Compound	Case	Method	Remark	Result
gaseous Sn(GeH3)Cl3	name: trichloro(germyl)tin	B2GP-PLYP-D3(BJ)//ωB97X-D3(BJ)	not checked against measurements	vertical IP 10.50 eV; IP_ad 9.80 eV; vertical electron affinity 0.66 eV; adiabatic electron affinity 1.85 eV; anion VDE 3.37 eV
reaction Mo((CH3)3CN)(N(CH3)2)2* → Mo(N(CH3)2)2* + (CH3)3CN* on Si-terminated Mo3Si(110)	-	rev-vdW-DF2	this method puts whole depositions too far uphill	energy change of the surface reaction, each species adsorbed on its own -0.66 eV
gas-phase reaction WCl5 + H2 → WHCl4 + HCl	-	ωB97M-V//PBE0-D3(BJ)	not checked against measurements; spin-orbit coupling is treated only roughly	enthalpy of activation, ΔH‡, at T = 298 K for a single step, with separated reactants as the zero of enthalpy 109.5 kJ/mol; single-step Gibbs energy of the transition state relative to separated reactants at 298 K and 1 bar 143 kJ/mol; single-step Gibbs energy of the transition state relative to separated reactants at 500 K and 1 bar 167 kJ/mol; single-step Gibbs energy of the transition state relative to separated reactants at 700 K and 1 bar 192 kJ/mol
zinc- and titanium-codoped wurtzite AlN, with 8.33% and 8.33% of cation sites occupied, respectively	stress-free, one quasi-random Al40Zn4Ti4N48 cell	HSE06	-	clamped static relative permittivity perpendicular to the c axis 8.66; ε33^S (static) 11.36
amorphous HfO2 surface bearing 6.7 OH groups per nm²	reaction EtSH → SEt* + H* (by S-H scission; EtSH = ethanethiol), 1.19 nm² cell, gas at 10 Pa	transition-state theory on HSE06-D3(BJ)//r²SCAN+rVV10	r2SCAN+rVV10 missed its lab check on sticking probabilities; one patch of a glass that a learned potential made; other bonds change too; the product can fall back, so it assumes a further step that takes 1 s; with estimated vibrations	log10 of the net rate per site in s⁻¹ at 150 °C, for this reaction in the absence of competing ones -1.4; log10 of the net rate per site in s⁻¹ at 250 °C, for this reaction in the absence of competing ones -3.7; log10 of the net rate per site in s⁻¹ at 350 °C, for this reaction in the absence of competing ones -5.2; log10 of the net rate per site in s⁻¹ at 450 °C, for this reaction in the absence of competing ones -6.3
gas-phase ion-pair formation e⁻ + GeH2(py) → GeH(py)⁺ + H⁻ + e⁻	py: pyridine	r²SCAN-D4//ωB97X-D3(BJ)	not checked against measurements	thermodynamic threshold (T = 0 K) 8.13 eV
Si on B's site beside a vacancy of N in free-standing monolayer h-BN	-	HSE06	not checked against measurements	formation energy when neutral (from diamond-structure Si, α-B and N2 gas) 7.44 eV
CH4(ads) → CH3(ads) + H(ads) on TiSi(210) (Si termination, b < c < a setting)	-	harmonic transition-state theory on optB88-vdW//rev-vdW-DF2	the same calculation in rev-vdW-DF2 missed its lab check on barriers	base-10 logarithm of the forward reaction rate constant in s⁻¹ at 200 °C 1.0; base-10 logarithm of the forward reaction rate constant in s⁻¹ at 300 °C 2.9; base-10 logarithm of the forward reaction rate constant in s⁻¹ at 400 °C 4.3; log10 of the reverse rate constant in s⁻¹ at 300 °C, per site at unit coverages 8.0; log10 of the reactive sticking probability at 300 °C -9.1